First-principles data

monoclinic HfO2 (P21/c), Sc on Hf's site next to W on Hf's site, charge -1, spin 1, about C1 symmetry, nucleus: O with 3 Hf at 2.13 to 2.26 Å and 1 W at 2.16 Å, 2.16 Å from the atom with the most spin / DFT-HSE06 / principal ¹⁷O hyperfine value (smallest in size): 0.66 MHz / principal ¹⁷O hyperfine value (middle in size): 3.97 MHz / principal ¹⁷O hyperfine value (largest in size): -5.13 MHz / core-polarization part of the isotropic ¹⁷O hyperfine coupling: 1.11 MHz
monoclinic ZrO2 (P21/c), Al on Zr's site next to F on O's site, charge +1, spin 1/2, on the O site with 3 Zr at a mean 2.09 Å, about C1 symmetry, nucleus: O with 1 Al at 1.93 Å and 3 Zr at 2.24 to 2.77 Å, 2.38 Å from the atom with the most spin / DFT-HSE06 (remark: a lower, rearranged state exists) / principal ¹⁷O hyperfine value (smallest in size): -1.75 MHz / principal ¹⁷O hyperfine value (middle in size): -2.01 MHz / principal ¹⁷O hyperfine value (largest in size): -100 MHz / core-polarization part of the isotropic ¹⁷O hyperfine coupling: 28.0 MHz